DFT results

We ran DD-r2SCANH with spin-orbit coupling on Ca4TeS3 in R3m and found that its energy by which the lowest direct gap exceeds the band gap with the DD-r2SCANH functional is 0.00 eV.
We ran DD-r2SCANH with spin-orbit coupling on Cu4Te4Ti in No. 215 and found that its energy by which the lowest direct gap exceeds the band gap with the DD-r2SCANH functional is 0.14 eV.
When Ge2O6Zr in No. 136 is calculated with DD-r2SCANH with spin-orbit coupling, the energy by which the lowest direct gap exceeds the band gap with the DD-r2SCANH functional is 0.00 eV.
We ran DD-r2SCANH with spin-orbit coupling on LiSScSe in No. 156 and found that its energy by which the lowest direct gap exceeds the band gap with the DD-r2SCANH functional is 0.62 eV.
When Ca2O6SbSc in No. 14 is calculated with DD-r2SCANH with spin-orbit coupling, the energy by which the lowest direct gap exceeds the band gap with the DD-r2SCANH functional is 0.19 eV.
When MgCd3S4 in P-43m is calculated with DD-r2SCANH with spin-orbit coupling, the energy by which the lowest direct gap exceeds the band gap with the DD-r2SCANH functional is 0.00 eV.
When AlSe3Si in No. 148 is calculated with DD-r2SCANH with spin-orbit coupling, the energy by which the lowest direct gap exceeds the band gap with the DD-r2SCANH functional is 0.33 eV.
We ran DD-r2SCANH with spin-orbit coupling on CaGe6N8 in Imm2 and found that its energy by which the lowest direct gap exceeds the band gap with the DD-r2SCANH functional is 0.34 eV.
We ran DD-r2SCANH with spin-orbit coupling on AlSe6Y3 in No. 36 and found that its energy by which the lowest direct gap exceeds the band gap with the DD-r2SCANH functional is 0.02 eV.
We ran DD-r2SCANH with spin-orbit coupling on YPO4 in P21/c and found that its energy by which the lowest direct gap exceeds the band gap with the DD-r2SCANH functional is 0.01 eV.
We ran DD-r2SCANH with spin-orbit coupling on AgGaTe2 in I-42d and found that its energy by which the lowest direct gap exceeds the band gap with the DD-r2SCANH functional is 0.00 eV.
We ran DD-r2SCANH with spin-orbit coupling on Cu2In2SSe3 in No. 5 and found that its energy by which the lowest direct gap exceeds the band gap with the DD-r2SCANH functional is 0.00 eV.
When dilithium cyanamide in No. 139 is calculated with DD-r2SCANH, the energy by which the lowest direct gap exceeds the band gap with the DD-r2SCANH functional is 0.00 eV.
When beta-distrontium silicate in No. 14 is calculated with DD-r2SCANH with spin-orbit coupling, the energy by which the lowest direct gap exceeds the band gap with the DD-r2SCANH functional is 0.04 eV.
When Al2GaN3 in No. 36 is calculated with DD-r2SCANH with spin-orbit coupling, the energy by which the lowest direct gap exceeds the band gap with the DD-r2SCANH functional is 0.00 eV.
We ran DD-r2SCANH with spin-orbit coupling on Cd2MgTe4Zn in No. 82 and found that its energy by which the lowest direct gap exceeds the band gap with the DD-r2SCANH functional is 0.00 eV.
When scheelite-type yttrium vanadate in No. 88 is calculated with DD-r2SCANH with spin-orbit coupling, the energy by which the lowest direct gap exceeds the band gap with the DD-r2SCANH functional is 0.00 eV.
We ran DD-r2SCANH with spin-orbit coupling on CaO3Zn2 in No. 36 and found that its energy by which the lowest direct gap exceeds the band gap with the DD-r2SCANH functional is 0.00 eV.
When monoclinic double perovskite strontium yttrium niobate is calculated with DD-r2SCANH with spin-orbit coupling, the energy by which the lowest direct gap exceeds the band gap with the DD-r2SCANH functional is 0.04 eV.
We ran DD-r2SCANH with spin-orbit coupling on ilmenite-type sodium metaniobate in No. 148 and found that its energy by which the lowest direct gap exceeds the band gap with the DD-r2SCANH functional is 0.00 eV.
When gallium(III) arsenate in No. 14 is calculated with DD-r2SCANH with spin-orbit coupling, the energy by which the lowest direct gap exceeds the band gap with the DD-r2SCANH functional is 0.00 eV.
We ran DD-r2SCANH with spin-orbit coupling on barium selenite in No. 11 and found that its energy by which the lowest direct gap exceeds the band gap with the DD-r2SCANH functional is 0.00 eV.
When AlB2O6Sc in No. 148 is calculated with DD-r2SCANH, the energy by which the lowest direct gap exceeds the band gap with the DD-r2SCANH functional is 0.32 eV.
When hafnium(IV) oxide in No. 60 is calculated with DD-r2SCANH with spin-orbit coupling, the energy by which the lowest direct gap exceeds the band gap with the DD-r2SCANH functional is 0.04 eV.
When zinc-blende beryllium monosulfide in No. 216 is calculated with DD-r2SCANH, the energy by which the lowest direct gap exceeds the band gap with the DD-r2SCANH functional is 2.79 eV.
When calcium magnesium nitride in No. 164 is calculated with DD-r2SCANH, the energy by which the lowest direct gap exceeds the band gap with the DD-r2SCANH functional is 0.00 eV.
When As4Ca3Ge2 in No. 14 is calculated with DD-r2SCANH with spin-orbit coupling, the energy by which the lowest direct gap exceeds the band gap with the DD-r2SCANH functional is 0.10 eV.
We ran DD-r2SCANH with spin-orbit coupling on BCaO4Y in No. 62 and found that its energy by which the lowest direct gap exceeds the band gap with the DD-r2SCANH functional is 0.00 eV.
We ran DD-r2SCANH with spin-orbit coupling on BaTe3O8 in P42/m and found that its energy by which the lowest direct gap exceeds the band gap with the DD-r2SCANH functional is 0.04 eV.
We ran DD-r2SCANH on chalcopyrite N2NaP and found that its energy by which the lowest direct gap exceeds the band gap with the DD-r2SCANH functional is 0.17 eV.
When As3Ga5Se3 in No. 8 is calculated with DD-r2SCANH with spin-orbit coupling, the energy by which the lowest direct gap exceeds the band gap with the DD-r2SCANH functional is 0.00 eV.
When OPSmZn in No. 166 is calculated with DD-r2SCANH (remark: 4f levels left out), the energy by which the lowest direct gap exceeds the band gap with the DD-r2SCANH functional is 0.18 eV.